Calculated properties

PBEsol with spin–orbit coupling gives WRu3 in P63/mmc an intraband plasma frequency Ωp of 5.4 eV, an rms electron speed at EF of 0.38 ×10⁶ m/s, a logarithmic average phonon frequency ω_log of 19 meV, an Allen–Dynes root-mean-square phonon frequency ω2 of 21 meV, an electron-phonon coupling constant λ times mean square phonon energy of 310 meV² and a phonon energy at 50% of the integrated e-ph coupling strength λ of 20 meV.

r²SCAN+U predicts that BaFeF4 in Cmc2_1 (remark: without LO-TO splitting) has a highest Γ-point phonon frequency of 484 1/cm.